Calculations on an M-phase (P21/c) ZrO₂ (-111) film with 6 layers of metal ions and vacuum on both sides (unpassivated slab, 1 substitutional Nb at Zr and 1 substitutional N at O per 44 Å² in-plane cell, dopants in the second cation plane from the surface) with r2SCAN on r2SCAN+rVV10 geometries (remark: the same calculation in r2SCAN+rVV10 missed its lab check) yield a segregation energy from the film's middle (negative if favorable) of -0.149 eV per Nb.